Zr4PtSi (P4/mcc), (101) surface, 6.2 Å film; r²SCAN; ⟨dNN⟩: 2.729 Å; slab thickness d between the centres of the outermost atoms: 4.744 Å; minimum distance between any two atoms: 2.661 Å